rev-vdW-DF2 run on Ru(Me-amd)2(CO)2 adsorbed on Ru(0001) precovered with 5.0 O per nm², 1.59 nm² cell, Me-amd: N,N'-dimethylacetamidinate (remark: this method missed its lab check on clean surfaces) finished: E_ad (negative = bound) = -3.83 eV, coverage-induced change in adsorption energy from the clean surface (positive if weaker) = 0.89 eV
optB88-vdW//rev-vdW-DF2 run on CH3CH(CH3)OH adsorbed on Rh(111) with an F precoverage of 9.9 nm⁻², periodic surface cell of 1.01 square nanometres (remark: the same calculation in rev-vdW-DF2 missed its lab check on clean surfaces) finished: E_ad (negative = bound) = -1.71 eV, coverage-induced change in adsorption energy from the clean surface (positive if weaker) = -0.81 eV
rev-vdW-DF2 run on SiH4* on Si-terminated NiSi2(111) precovered with 15.6 Si*/nm², periodic surface cell of 1.15 square nanometres (remark: this method missed its lab check on clean surfaces) finished: E_ad (negative = bound) = -0.18 eV, coverage-induced change in adsorption energy from the clean surface (positive if weaker) = 0.03 eV
r2SCAN+rVV10//rev-vdW-DF2 run on H2 on the (110) surface of molybdenum precovered with 12.5 NH species per nm², periodic surface cell of 1.12 square nanometres (remark: the same calculation in rev-vdW-DF2 missed its lab check on clean surfaces) finished: E_ad (negative = bound) = -0.12 eV
HSE06-D3//r2SCAN+rVV10 run on SiH2I2/a-Al2O3 (7.2 F nm⁻²), adsorbed without dissociation, 0.90/nm² (remark: not checked against measurements; one small patch, and a learned potential made the glass; the surface is metastable, as it has a lower form) finished: energy of adsorption, negative when adsorption is favorable = -1.08 eV
rev-vdW-DF2 run on AlBr3 on Al-terminated ZrAl3(110) with the ZrAl₃-type (D0₂₃) structure (remark: this method missed its lab check) finished: E_ad (negative = bound) = -2.38 eV, formation energy referenced to solid Al and gas-phase HBr and H2 = -5.37 eV
rev-vdW-DF2 run on SiCl4 adsorption on the Ru/Si-terminated CsCl-type RuSi(110) surface bearing 6.2 Cl per nm², periodic surface cell of 0.97 square nanometres (remark: this method missed its lab check on clean surfaces) finished: E_ad (negative = bound) = -0.33 eV, coverage-induced change in adsorption energy from the clean surface (positive if weaker) = 0.09 eV
RPBE//rev-vdW-DF2 run on CF3CHO(ads) on Ir(100) (remark: the same calculation in rev-vdW-DF2 missed its lab check) finished: E_ad (negative = bound) = -0.30 eV, ΔE_form (ref. H2O(g), CH4(g), HF(g), H2(g)) = 5.01 eV
rev-vdW-DF2 run on SiHCl3 adsorbed on Si-terminated PtSi(011) (axes b < a < c) precovered with 3.8 PF3 per nm², periodic surface cell of 1.58 square nanometres (remark: this method missed its lab check on clean surfaces; the layer has a lower arrangement that the search missed) finished: E_ad (negative = bound) = -0.45 eV, coverage-induced change in adsorption energy from the clean surface (positive if weaker) = -0.08 eV
rev-vdW-DF2 run on PF3 on the Ni-terminated (100) surface of δ-Ni2Si (axes b < a < c) bearing 15.3 Si atoms per nm², periodic surface cell of 1.05 square nanometres (remark: this method missed its lab check on clean surfaces) finished: E_ad (negative = bound) = -0.32 eV
RPBE//rev-vdW-DF2 run on SiBr2Cl2 adsorbed on Si-terminated ZrSi2(021) (c < a < b) (remark: the same calculation in rev-vdW-DF2 missed its lab check) finished: E_ad (negative = bound) = 0.33 eV, ΔE_form (ref. HCl(g), SiH4(g), HBr(g), H2(g)) = -2.36 eV
r2SCAN+rVV10//rev-vdW-DF2 run on SiF4 adsorbed on Si-terminated MnP-type RhSi(011) (axes b < a < c) precovered with 15.2 Si per nm², periodic surface cell of 1.58 square nanometres (remark: the same calculation in rev-vdW-DF2 missed its lab check on clean surfaces) finished: E_ad (negative = bound) = -0.29 eV, coverage-induced change in adsorption energy from the clean surface (positive if weaker) = 0.02 eV
rev-vdW-DF2//r2SCAN+rVV10 run on EtOH adsorbed on GaN(0001), with three Cl for every four top Ga atoms, adsorbed without dissociation, 0.95/nm² (remark: not checked against measurements; the slab has an unscreened polarization field; a bond of the surface opens) finished: energy of adsorption, negative when adsorption is favorable = -0.51 eV
rev-vdW-DF2 run on C2H5OH adsorbed on bare Nb(110), adsorbed without dissociation, 0.81/nm² (remark: the same calculation in r2SCAN+rVV10 missed its lab check; at best metastable, as a reacted form is lower in r2SCAN+rVV10) finished: energy of adsorption, negative when adsorption is favorable = -0.98 eV
rev-vdW-DF2 run on Si2Cl6 on Si-terminated CoSi2(111) with 3.6 preadsorbed CO per nm², periodic surface cell of 1.12 square nanometres (remark: this method missed its lab check on clean surfaces) finished: E_ad (negative = bound) = -0.61 eV, coverage-induced change in adsorption energy from the clean surface (positive if weaker) = -0.12 eV
RPBE-D3//r2SCAN+rVV10 run on MoCl5 adsorbed on bare Si0.5Ge0.5(100), with buckled dimers (p(2×2)), coverage 0.82 per nm², intact (remark: the same calculation in r2SCAN+rVV10 missed its lab check; the gap nearly closes, so it's sensitive to the cell and method; one random arrangement of the alloy; at best metastable, as a reacted form is lower in r2SCAN+rVV10) finished: energy of adsorption, negative when adsorption is favorable = -2.23 eV
RPBE-D3//r2SCAN+rVV10 run on MoF6 bound to hydroxylated monoclinic HfO2(001), areal density of bridging OH 7.6/nm², adsorbed without dissociation, 0.95/nm² (remark: not checked against measurements; at best metastable, as a reacted form is lower in r2SCAN+rVV10) finished: energy of adsorption, negative when adsorption is favorable = -0.74 eV
RPBE//rev-vdW-DF2 run on AlH3(N(CH3)3)* on Al/Co-terminated CoAl(110) precovered with 3.3 PF3 nm⁻², periodic surface cell of 0.91 square nanometres (remark: the same calculation in rev-vdW-DF2 missed its lab check on clean surfaces) finished: E_ad (negative = bound) = -1.99 eV
r2SCAN+rVV10//rev-vdW-DF2 run on Sc(N(CH3)2)3 adsorbed on Al/Sc-terminated Al3Sc(111) precovered with 10.3 H per nm², periodic surface cell of 2.03 square nanometres (remark: the same calculation in rev-vdW-DF2 missed its lab check on clean surfaces; the surface itself rearranges) finished: E_ad (negative = bound) = -2.20 eV, coverage-induced change in adsorption energy from the clean surface (positive if weaker) = 0.74 eV
optB88-vdW//rev-vdW-DF2 run on Al(CH3)3 adsorbed on Al-terminated γ-TiAl(110) precovered with 17.5 F per nm², 1.37 nm² cell (remark: the same calculation in rev-vdW-DF2 missed its lab check on clean surfaces; the surface itself rearranges; an adsorbed state may be short-lived; the layer has a lower arrangement that the search missed; the search may have missed a lower arrangement of the layer; may include a further rebuilding of the surface) finished: E_ad (negative = bound) = -1.05 eV
RPBE//rev-vdW-DF2 run on SiH3CH3 on Si-terminated tetragonal WSi2(112) with 4.8 CH3 nm⁻² preadsorbed, periodic surface cell of 1.24 square nanometres (remark: the same calculation in rev-vdW-DF2 missed its lab check on clean surfaces) finished: E_ad (negative = bound) = 0.17 eV, coverage-induced change in adsorption energy from the clean surface (positive if weaker) = 0.02 eV
optB88-vdW//rev-vdW-DF2 run on SiH3CH3 adsorbed on the Br-precovered (6.5 nm⁻²), Si-terminated (112) surface of tetragonal MoSi2, periodic surface cell of 1.24 square nanometres (remark: the same calculation in rev-vdW-DF2 missed its lab check on clean surfaces; the surface itself rearranges; the layer has a lower arrangement that the search missed) finished: E_ad (negative = bound) = -0.40 eV, coverage-induced change in adsorption energy from the clean surface (positive if weaker) = -0.02 eV
HSE06-D3//r2SCAN+rVV10 run on CoCp2 adsorbed on hydroxylated wurtzite ZnO(0001), with 5.6 bridging OH per nm², adsorbed without dissociation, 0.92/nm² (remark: not checked against measurements; the slab has an unscreened polarization field; at best metastable, as a reacted form is lower in r2SCAN+rVV10) finished: energy of adsorption, negative when adsorption is favorable = -0.77 eV
RPBE//rev-vdW-DF2 run on CH3CH2OH(ads) on Pt(111) (remark: the same calculation in rev-vdW-DF2 missed its lab check) finished: E_ad (negative = bound) = 0.12 eV, formation energy referenced to gas-phase CH4, H2O and H2 = 2.05 eV